{"compound": "gas-phase dissociation ZnMe(tBu) → Zn(tBu) + CH3", "method": "B2GP-PLYP-D3(BJ)//ωB97X-D3(BJ)", "remark": "not checked against measurements", "BDE at 0 K [eV]": 2.87}
{"compound": "Nb4 cluster adsorbed on monolayer WSe2", "system": "most stable flat-lying geometry", "method": "r²SCAN+rVV10", "shortest intracluster Nb–Nb distance [Å]": 2.35, "shortest distance to a surface Se atom [Å]": 2.68, "overall charge state of the cluster from Bader charge analysis [e]": 0.86, "net Hirshfeld spin moment of the cluster [Bohr magnetons]": 1.7, "adhesion energy from a single-point free-cluster reference at the supported geometry (positive if bound) [eV]": 2.98}
{"compound": "Zn-Ge co-doped wurtzite GaN with 16.7% Zn and 16.7% Ge on the cation sites", "system": "zero pressure, one Ga32Zn8Ge8N48 SQS, single-domain state", "method": "PBEsol", "remark": "not checked against measurements", "e33 [C/m²]": 0.68, "e31 [C/m²]": -0.41, "e15 [C/m²]": -0.28, "piezoelectric stress constant e31,f of a clamped thin film [C/m²]": -0.58}
{"compound": "clean (110) surface of molybdenum", "system": "reaction [O]* + Mo(CO)6 → [O]Mo(CO)5* + CO at a full inhibitor layer of butanoic acid (bound by nPrCOOH → C4H7O* + O* + ½ H2; 3.9 per nm²), less one molecule per cell,, 1.54 nm² periodic slab model", "method": "rev-vdW-DF2//r²SCAN+rVV10", "remark": "not checked against measurements; other bonds change too", "energy of the adsorbed products relative to the separated reactants [eV]": -1.10, "overall energy change of reaction from isolated reactants to isolated products [eV]": -0.34}
{"compound": "amorphous ternary oxide containing indium and zinc in a mole ratio of 1 to 5", "system": "O atom (bonded to 4 Zn; 2.90 Å from the defect) at an O vacancy (charge 0; the missing O was bonded to 1 In and 3 Zn; nearest metals Zn at 1.6 Å, Zn at 1.7 Å, In at 2.2 Å, Zn at 2.6 Å and Zn at 3.1 Å)", "method": "HSE06 on r²SCAN geometries", "remark": "such values missed their lab check; a learned potential made the glass", "NQCC C_Q for ¹⁷O [MHz]": -2.08}
{"compound": "one N atom replacing one O atom in amorphous In-Ga-Zn oxide (In:Ga:Zn atomic ratio 1:2:1)", "system": "charge +1, as N bonded to an O, with O bonded to Ga at 1.89 Å, Zn at 2.39 Å, In at 2.61 Å, and N bonded to Ga at 1.94 Å, Zn at 2.05 Å, In at 2.10 Å", "method": "r2SCAN", "remark": "a learned potential made the glass", "O–N bond length [Å]": 1.521, "highest harmonic vibrational frequency of the defect atoms (host fixed) [1/cm]": 801, "net charge on that O (Bader partitioning) [e]": -0.90, "net charge on that N (Bader partitioning) [e]": -0.92}
{"compound": "the aqueous cleavage of the Ge-N bond of Ge(OH)3-NHGe(OH)3 (a cluster model of the oxidised surface of a nitride of Ge) by water", "system": "3 further explicit waters, in pure water, associative path", "method": "r²SCAN-D4/SMD//B3LYP-D4", "remark": "this method missed its lab check; the change with temperature is unreliable", "common logarithm of the transition-state theory (TST) rate per bond per second in pure water at 80 °C": 4.7, "common logarithm of the transition-state theory (TST) rate per bond per second in pure water at 160 °C": 4.4}
{"compound": "amorphous InGaZnO_x (In/Ga/Zn molar ratio 1/1/4)", "system": "O atom (bonded to 1 Ga and 2 Zn; 3.83 Å from the defect) at an O vacancy holding one H (charge +1; as H on metal; the missing O was bonded to 4 Zn; nearest metals Zn at 2.0 Å, Zn at 2.0 Å, Zn at 2.0 Å, Zn at 3.0 Å and Zn at 3.4 Å)", "method": "HSE06 on r²SCAN geometries", "remark": "such values missed their lab check; a learned potential made the glass", "NQCC C_Q for ¹⁷O [MHz]": 5.23}
{"compound": "gas-phase dissociation GaH2Ph⁺ → GaH2⁺ + Ph", "method": "ωB97M-V//ωB97X-D3(BJ)", "remark": "not checked against measurements", "D(0 K) [eV]": 1.78}
{"compound": "vacuum-separated Hf0.5Zr0.5O2 (111) slab containing 3 cation planes and constructed from the non-centrosymmetric orthorhombic structure (space group Pca2_1)", "system": "polar along c, Hf and Zr ordered in alternate layers, positive face with 4 adsorbed H2O minus 1 H⁺, negative face with 4 adsorbed H2O plus 1 H⁺, all per 45 Å²", "method": "LDA on r²SCAN+rVV10 geometries", "remark": "not checked against measurements", "γ_surf (mean of both faces, relative to the crystal and free H2O at 0 K) [J m-2]": -0.7, "total energy referenced to the bulk monoclinic (P21/c) crystal and isolated H2O molecules at T = 0 K [meV per cation]": -296.9, "ΔE_bulk of the parent phase relative to the m-phase (P21/c) [meV per cation]": 43.3, "ΔE_ads per cell for H2O on the clean film (negative for exothermic adsorption) [eV]": -12.676}
{"compound": "the intrinsic stacking fault on (111) in a random fcc Cu0.75Ag0.25 alloy", "system": "without segregation", "method": "r2SCAN", "remark": "this method missed its lab check", "excess energy of the fault per unit area [mJ/m²]": 33.9}
{"compound": "alpha-Al2O3", "system": "W_Al defect, neutral defect with 3 unpaired electrons, concentration 1 × 10²⁰ cm⁻³, directionally averaged", "method": "PBEsol (partly with r²SCAN force constants) + T-matrix and Boltzmann transport", "remark": "the same calculation in r2SCAN missed its lab check; leaves out scattering by the defect's spin or reorientation; may not be converged in the phonon mesh", "κ_lat at 300 K with boundary scattering (L = 20 nm) [W/m·K]": 10.3, "κ_lat at 300 K with boundary scattering (L = 100 nm) [W/m·K]": 14.9, "κ_lat at 300 K with boundary scattering (L = 1000 nm) [W/m·K]": 20.1}
{"compound": "one layer of pseudomorphic Au on Ru(0001)", "method": "RPBE", "remark": "the added element's arrangement is assumed", "E_vac − E_F [eV]": 4.9}
{"compound": "MgO", "space_group": "No. 225", "system": "recoiling O atom, 6-fold coordinated by Mg, 184 atoms in the cell, 0 K, knock-on direction ≈3° from [211] and 33° from an outward bond vector, Mg atom 1.8 Å ahead and 1.1 Å off that line", "method": "r²SCAN molecular dynamics", "greatest distance of the primary recoil atom from its original site for an initial kinetic energy of 11.9 eV [Å]": 1.36, "greatest distance of the primary recoil atom from its original site for an initial kinetic energy of 17.2 eV [Å]": 1.74, "greatest distance of the primary recoil atom from its original site for an initial kinetic energy of 20.6 eV [Å]": 1.93, "greatest distance of the primary recoil atom from its original site for an initial kinetic energy of 24.8 eV [Å]": 2.15, "greatest distance of the primary recoil atom from its original site for an initial kinetic energy of 29.7 eV [Å]": 2.34, "greatest distance of the primary recoil atom from its original site for an initial kinetic energy of 35.7 eV [Å]": 2.51}
{"compound": "the aqueous reaction HF + H8O7Si5 (SMILES O[Si]12O[SiH2]O[SiH](O[SiH2]O1)O[SiH2]O2) → H9FO7Si5 (SMILES O[SiH2]O[SiH]1O[SiH2]O[Si](O)(F)O[SiH2]O1)", "system": "undissociated molecules at 1 mol/L in pure water, no explicit solvent", "method": "ωB97M-V/SMD//B3LYP-D4", "remark": "checked against only a few measurements; the continuum hydrates HF too weakly", "ΔG at 25 °C [kJ/mol]": -12.5, "electronic reaction energy ΔE [kJ/mol]": -55.1}
{"compound": "LaPdPb", "space_group": "No. 189", "system": "geometry optimized at the r²SCAN level", "method": "r²SCAN with spin–orbit coupling + Boltzmann transport with a constant relaxation time", "remark": "the same calculation in r2SCAN missed its lab check on Hall coefficients for a constant mean free path; so anisotropic that a polycrystal's value can lie far from the mean", "normal Hall coefficient at 295 K (low field along a, negative for n-type conduction) [×10⁻¹⁰ m³/C]": 4.08, "low-field ordinary R_H (295 K, H ∥ c) [×10⁻¹⁰ m³/C]": -8.70, "directionally averaged low-field Hall coefficient R_0 at T = 295 K [×10⁻¹⁰ m³/C]": -0.182}
{"compound": "hydrolysis of the Si–O bond in the SiO2 cluster model Si(OSiH3)2F-OSiH3 by H2O in aqueous solution", "system": "pure water, 3 explicit water molecules added, via the associative pathway", "method": "B3LYP-D4/C-PCM", "remark": "this method missed its lab check", "rise in G at 25 °C evaluated between the same two points as the ωB97M-V barrier [kJ/mol]": 72.8}
{"compound": "amorphous In-Zn oxide (In:Zn = 1:2)", "system": "In atom (bonded to 6 O; 2.66 Å from the defect) at interstitial H (charge +1; as a hydroxyl; nearest metals Zn at 2.5 Å, In at 2.5 Å, In at 2.7 Å, In at 2.7 Å and In at 2.8 Å)", "method": "LAK on r²SCAN geometries", "remark": "such values missed their lab check, which had only other elements; a learned potential made the glass", "¹¹⁵In nuclear quadrupole coupling constant (C_Q) [MHz]": -114}
{"compound": "CoSi2", "space_group": "No. 225", "system": "vacancy-assisted tungsten migration, replacing cobalt, paired with a vacancy on the Co sublattice, rich limits from elemental solids or vacancy formation energy falling to zero, secondary compounds ignored", "method": "RPBE on r²SCAN geometries", "remark": "the same calculation in r2SCAN missed its lab check; an upper bound; a lower path may be missing; diffusion in real samples may be far faster", "E_a for diffusion, equilibrium c_v, Co-rich [eV]": 3.48, "E_a for diffusion, equilibrium c_v, Si-rich [eV]": 2.24}
{"compound": "Ta(HBr)(NH2)Br3 adsorbed on N-terminated ε-TaN(10-11)", "method": "RPBE//rev-vdW-DF2", "remark": "the same calculation in rev-vdW-DF2 missed its lab check", "formation energy ΔE_f with respect to solid tantalum and gaseous HBr, NH3 and H2 [eV]": -5.03}
{"compound": "CH3CHCH(a) → CH3CCH(a) + H(a) on the Si-terminated (10-12) face of NbSi2", "method": "harmonic transition-state theory on rev-vdW-DF2", "remark": "this method missed its lab check on barriers", "lg(k_fwd/s⁻¹) at 200 °C": 6.3, "lg(k_fwd/s⁻¹) at 300 °C": 7.3, "lg(k_fwd/s⁻¹) at 400 °C": 8.0, "log10 of the reverse rate constant in s⁻¹ at 300 °C, per site at unit coverages": 5.8}
{"compound": "diamond cubic Si", "system": "Al_Si–Zn_Si center, charge 0, spin 1/2, about Cs symmetry, nucleus: Zn with 3 Si at 2.32 to 2.39 Å and 1 Al at 2.88 Å, part of the defect, 2.39 Å from the atom with the most spin", "method": "r²SCAN on HSE06 geometries", "remark": "the cell is far too small for this state; the isotropic part lacks core polarization", "isotropic part of the zinc-67 hyperfine coupling [MHz]": -9.20, "b(⁶⁷Zn) (hyperfine convention A∥ = a + 2b) [MHz]": 6.57}
{"compound": "gaseous CF3CH2", "system": "name: 2,2,2-trifluoroethyl radical", "method": "CCSD(T)//ωB97X-D3(BJ)", "remark": "not checked against measurements", "vertical ionization energy [eV]": 10.75, "adiabatic ionization potential with rearrangement of the cation [eV]": 9.03, "vertical electron affinity EA_v [eV]": 0.97, "negative-ion vertical detachment energy [eV]": 2.04}
{"compound": "bare TiN(100)", "system": "reaction Ru(tmm)(CO)3 → Ru(tmm)(CO)2* + CO* (Ru(tmm)(CO)3 = tricarbonyl(trimethylenemethane)ruthenium) at a full inhibitor layer of pivalic acid (bound by tBuCOOH → C5H9O2* + ½ H2; 3.9 per nm²), 1.78 nm² cell", "method": "optB88-vdW//r²SCAN+rVV10", "remark": "not checked against measurements; from a constrained structure, not a true saddle; the reference layer relaxed to a lower form", "ΔE_TS (vs. separated reactants) [eV]": 5.42, "TS energy on the inhibited surface relative to that on the uninhibited surface, each at its best site [eV]": 5.99}
{"compound": "shorted metal-ferroelectric-metal structure of Pca2_1 Hf0.5Zr0.5O2(001) with Mo(110) as top and bottom electrodes", "system": "8 cation planes thick, ordered alloy, bcc Mo strained to fit the film, abrupt single-domain model, polarization counted from cubic fluorite, with Ti in place of all the outermost cations at its top interface", "method": "RPBE on r²SCAN+rVV10 geometries", "remark": "not checked against measurements; such voltages were far off in lab checks, mostly with the wrong sign", "V_bi at D = 0 (top electron barrier minus bottom) [V]": 0.01}
{"compound": "A-type La2O3", "system": "Zr_La defect, μ_tot(q = 0) = 1 μB, μ_tot(q = -1) = 0 μB", "method": "HSE06", "remark": "the host also self-traps holes; such values missed their lab check", "emission linewidth at 0 K for hole capture by the -1 charge state [eV]": 0.44}
{"compound": "Ru in place of one Rh atom in the top plane of the stepped Rh(211) surface", "method": "RPBE on rescaled rev-vdW-DF2 geometries", "remark": "the same calculation in rev-vdW-DF2 missed its lab check on pure metals", "Ru-for-Rh substitution energy vs. solid ruthenium and rhodium [eV]": 0.54, "segregation energy relative to the equivalent site 4.5 Å below the surface (negative if this site is favored) [eV]": 0.48}
{"compound": "non-crystalline In2O3", "system": "O atom (bonded to 4 In at 2.06 to 2.57 Å), quenched sample no. 3, free of defects", "method": "r2SCAN", "remark": "such values missed their lab check; a learned potential made the glass", "NQCC C_Q for ¹⁷O [MHz]": 3.31, "η_Q": 0.50}
{"compound": "gas-phase dissociative ionization e⁻ + InF3(NCMe) → InF3 + MeCN⁺ + 2 e⁻", "system": "NCMe: acetonitrile", "method": "PBE0-D3(BJ)//ωB97X-D3(BJ)", "remark": "not checked against measurements", "thermodynamic threshold energy at 0 K [eV]": 12.90}
{"compound": "rutile SnO2", "system": "Ti_Sn defect, neutral defects at 1e20 cm⁻³", "method": "PBEsol (partly with r²SCAN force constants) + T-matrix and Boltzmann transport", "remark": "the same calculation in r2SCAN missed its lab check", "average phonon-defect relaxation rate 1/τ at 1.5 THz, mass mismatch only [ns⁻¹]": 0.32, "average phonon-defect relaxation rate 1/τ at 2 THz, mass mismatch only [ns⁻¹]": 1.1, "average phonon-defect relaxation rate 1/τ at 3 THz, mass mismatch only [ns⁻¹]": 7.9, "average phonon-defect relaxation rate 1/τ at 4 THz, mass mismatch only [ns⁻¹]": 30, "average phonon-defect relaxation rate 1/τ at 6 THz, mass mismatch only [ns⁻¹]": 36, "average phonon-defect relaxation rate 1/τ at 8 THz, mass mismatch only [ns⁻¹]": 62}
{"compound": "bare Cu(111)", "system": "pinacolborane adsorbed, 0.88 nm² cell, gas at 10 Pa", "method": "transition-state theory on optB88-vdW//r²SCAN+rVV10", "remark": "not checked against measurements", "log10 of the fractional coverage of physisorbed or chemisorbed intact molecules in equilibrium with the gas at 250 °C, not counting reactions": -7.1}
{"compound": "Hf0.5Zr0.5O2 in the tetragonal P42/nmc structure with Sc replacing 6.25% of the cations, charge-balanced by vacancies on 1.56% of the O sites", "system": "ε_xx = ε_yy = +2% referred to the polar phase's (111) plane, this phase's own lowest-energy orientation, one SQS realization, Hf15Zr15Sc2O63", "method": "PBEsol", "remark": "not checked against measurements; the tetragonal cell is distorted, and is tetragonal only on average", "mean electronic dielectric constant": 5.27}